Calculated properties

r2SCAN+U predicts that cubic Mn2Ge3O8 (P4332, No. 212) has an E_form of -1.96 eV/atom.
Meep, on r2SCAN predicts that Ti4CNS2 (P-3m1) has a wire grid polarizer contrast ratio at 365 nm of 19.8 dB and a TM transmittance of the wire-grid polarizer at 365 nm of 67 %.
DFT (PBEsol) gives langasite-type Ba3Ga3NbSi2O14 (temperature: 300) a κL along the c axis at 300 K from the phonon BTE with PBEsol of 2.98 W m⁻¹ K⁻¹.
r2SCAN, from the optical spectrum gives tetragonal TbScGe (I4/mmm, No. 139) a Drude plasma energy ħω_p of 2.27 eV.
an optimally tuned hybrid (PBE-based) gives tetragonal Ga2TeS2 (I41md, No. 109) a tuned SR EXX fraction of 34.7 % and a quadratic spread of the Wannier function used to tune the functional of 3.03 Å².
r2SCAN meta-GGA predicts that cubic MnPt7 (Fm-3m, No. 225) has a crystallographic density Dx of 19.44 g cm⁻³, a decomposition energy (negative if stable) of 0 meV atom⁻¹, an E_coh per atom of 5.65 eV/atom and a N(EF) of 1.15 per eV per atom.
r2SCAN meta-GGA gives the (10-11) surface of ScFeCo2 (R-3m) a work function φ of 3.34 eV.
r2SCAN meta-GGA gives Li3Pd4Cu2 (P-3m1) a net magnetic moment μ of 0.00 μB per atom.
r2SCAN+U predicts that monoclinic SrCu(TeO3)2 (C2/c, No. 15) (remark: without scattering by spins) has a κph,a (300 K, r2SCAN+U BTE) of 1.77 W m⁻¹ K⁻¹, a lattice contribution to the thermal conductivity along b at 300 K (Peierls–Boltzmann equation, r2SCAN with a Hubbard U correction) of 3.19 W m⁻¹ K⁻¹, a lattice thermal conductivity along the c axis at 300 K (BTE, r2SCAN+U) of 2.22 W m⁻¹ K⁻¹, a lattice thermal conductivity along the most conductive direction at 300 K (BTE, r2SCAN+U) of 3.19 W m⁻¹ K⁻¹ and an orientation-averaged κph at 300 K with all elements monoisotopic (Boltzmann transport, r2SCAN with a Hubbard U correction) of 2.41 W m⁻¹ K⁻¹.
optB86b-vdW predicts that HfTa2Te6 (C2/m) has an E_form of -0.47 eV/atom.
r2SCAN meta-GGA predicts that a (110) slab of monoclinic Ti4TaOs (C2/m, No. 12) has a work function φ of 3.65 eV.
r2SCAN+rVV10 gives orthorhombic Tl2SrO4 (Pnma, No. 62) a net magnetic moment μ of 0.00 μB per atom.